Computed values

Calculations on Zn₇AuTa₁₆O₄₈ (space group C2/m) with r2SCANh (remark: the magnetic order is undecided) yield a maximum on-site magnetic moment of 0.53 Bohr magnetons and a J_s of 0.01 T. With r2SCAN, we obtain for the (001) surface plane of AgCu₂Se₂ (space group P4̄2₁m) a WF of 5.28 eV. With r2SCAN with the RPA's correction, we obtain for v_N⁰ in V₃N₂ (space group R3̄c) a V_N formation energy (RPA-corrected) of 2.08 eV. With LDA, we obtain for TiNb₃Re₂B₄ (space group Amm2) an E_f of -0.76 eV per atom. With r2SCAN, we obtain for Mg₂CdS₃ (space group Cmc2₁) a G of 19 GPa and a tensile modulus of 53 GPa. Calculations on Li₃GeTeSe₂ (space group P2₁/c) with r2SCAN+rVV10 yield a net spin moment of 0.00 μB per atom. Calculations on Na₂LiCaCuMo₃O₁₂ (space group Ibca) with HSE06 yield a calculated minimum direct band gap of 2.39 eV and a calculated energy gap including spin-orbit interaction of 2.37 eV. With r2SCAN, we obtain for the (120) surface plane of Sc₅Ir₄Ga (space group P4/m) a surface energy of 1.82 J/m2. With r2SCAN, we obtain for O at infinite dilution in Ta₂Mo₄C₅ (space group P2/m) an enthalpy of solution of O substituting for C of -3.25 eV, an enthalpy of solution of O substituting for C at the solubility limit of 0.62 eV and a relaxation volume of O on the C site of 0.9 Å³. Calculations on LiGdMgN₂ (space group P3m1) with r2SCAN yield a ρ of 5.82 g cm⁻³, a decomposition energy ΔE_d (compound minus competing phases) of 28 meV per atom and a cohesion energy of 4.53 eV per atom. Calculations on W₂NiRu (space group Pmmn) with r2SCAN yield a G of 124 GPa and a tensile modulus of 328 GPa. Calculations on the (010) surface plane of Gd₄Au₂O₉ (space group Pbcn) with r2SCAN yield an ionization potential of 5.15 eV. Experimentally, Ga2S3 (Cc) has a formation enthalpy of -516.3 kJ/mol (298 K). With rev-vdW-DF2, we obtain for Ga2S3 (space group P-31m) an E_f of -0.66 eV per atom. In the lab, Sb2Te3 (R-3m) shows a formation enthalpy of -13.9 kcal/mol (298 K, EMF). With r2SCAN+rVV10, we obtain for Sb2Te3 (space group P21/c) an E_f of -0.09 eV per atom. Calculations on Fe₃As₂ (space group C2/m) with r2SCAN yield a maximum on-site magnetic moment of 2.92 Bohr magnetons, a J_s of 0.80 T, a Fermi-level spin polarization magnitude of 11 % and a ferromagnetic stabilization energy relative to the lowest competing magnetic order of -40 meV per magnetic atom. With r2SCAN, we obtain for BaLa2Sc2Si2S (space group P4/mmm) a ρ of 4.42 g cm⁻³, a cohesion energy of 4.85 eV per atom and a density of states at the Fermi level of 0.849 per eV per atom. Calculations on PbPtI₆ (space group P3̄1c) with r2SCAN+rVV10 yield an E_f of -0.34 eV per atom. Calculations on TaNb2AuC2S (space group P3m1) with r2SCAN yield a K_0 of 175 GPa. With r2SCANh, we obtain for manganotapiolite (manganese(II) tantalate) a calculated energy gap of 2.75 eV. Calculations on Ca₃HgO₂(O₂)₂ (space group C2) with HSEsol yield a V/N of 14.3 Å³ per atom. With HSE06, we obtain for BaMg₂CdAl₂Ge₂O₁₀F₂ (space group C2) an E_f of -2.64 eV per atom. Calculations on Hf₉ZrInGa₃C₆Sb (space group P3m1) with r2SCAN yield a Wulff shape flatness of 5.25, an area fraction of the dominant facet family in the Wulff shape of 74 %, a weighted surface energy γ̄ (Wulff shape) of 0.70 J/m2, a 5 nm particle formation energy of -0.711 eV per atom and a sphericity of the equilibrium crystal shape of 0.59. With r2SCAN+rVV10, we obtain for ZnGaAlTeSe3 (space group P1) a V/N of 25.4 Å³ per atom. Calculations on Co₃Cu₅In₁₆ (space group P4/mmm) with r2SCAN yield an E_f of -0.01 eV per atom. Calculations on the (11-1) surface of K3InO3 (space group C2/m) with r2SCAN yield a r²SCAN adsorption energy E_ads of molecularly adsorbed H₂ of -0.14 eV. With r2SCAN+rVV10, we obtain for LiB32N32 (space group P-3m1) a calculated energy gap of 1.00 eV. Calculations on the (111̄) surface plane of SrYGaGeO₆ (space group Pc) with r2SCAN+rVV10 yield a surface energy of 1.55 J/m2. With r2SCAN, we obtain for Cu at infinite dilution in ordered Hf₀.₈Zr₀.₂C (space group I4/m) a dissolution energy of copper of 1.98 eV, an enthalpy of solution of Cu at saturation of 2.01 eV, a ΔV per Cu atom of 10.0 Å³ and a solution enthalpy difference (at saturation minus from the element) of 0.03 eV. With r2SCAN, we obtain for Sc₃SiB₆ (space group Cmcm) a net spin moment of 0.00 μB per atom. Calculations on cuprous nitrate (space group R3̄c) with r2SCAN+U+rVV10 yield a G of 22 GPa and a tensile modulus of 60 GPa. When GaAs (F-43m) is measured, the shear modulus is 48.7 GPa and the Young's modulus is 118 GPa. With r2SCAN, we obtain for wurtzite GaAs (space group P63mc) a G of 47 GPa and a tensile modulus of 116 GPa. With r2SCAN, we obtain for Ba2Pt (space group Pnma) a G of 9 GPa and a tensile modulus of 24 GPa.